Calculated properties

| crystal | system | functional | remark | result |
|---|---|---|---|---|
| Si(100)-2×1 slab with the dangling bond of every dimer atom saturated by one H | reaction Si-H* + Ge(NMe2)4 → Si-Ge(NMe2)3* + HNMe2 (ligand exchange on a hydrogen-ended surface), 1.18 nm² supercell | rev-vdW-DF2//r2SCAN+rVV10 | not checked against measurements | initial-state adsorption energy ΔE<sub>ads</sub> (negative if energetically favourable) -0.66 eV; net energy change from isolated reactants to isolated products -0.81 eV; ΔE (separated reactants → adsorbed products, before desorption) -1.16 eV; E<sub>des</sub> of the gas-phase product 0.35 eV |
| α-cristobalite SiO<sub>2</sub>(101) with 4.9 single Si-OH groups per nm² | reaction O-Cr(C5H5)* + H2O → O-Cr(OH)* + CpH (co-reactant's ligand exchange; following O-H* + CrCp2 → O-Cr(C5H5)* + CpH; the grafted Cr is bonded to one O and one OH of the surface), 1.63 nm² surface cell | RPBE//r2SCAN+rVV10 | not checked against measurements | binding energy before reaction (negative if bound) -0.50 eV; E(separated products) − E(separated reactants) 0.43 eV; reaction energy ΔE, separated reactants → adsorbed products (before desorption) -0.03 eV; desorption energy of the gas-phase product 0.46 eV |
| otherwise Cl-terminated Ge(001)-(2×1) | reaction SiH3Cl(g) → SiH3* + Cl* (dissociative adsorption) at the two atoms of one dimer (bare Ge and bare Ge), 2.56 nm² surface cell | RPBE//r2SCAN+rVV10 | not checked against measurements | binding energy before reaction (negative if bound) -0.06 eV; reaction energy from separated reactants to product -0.58 eV |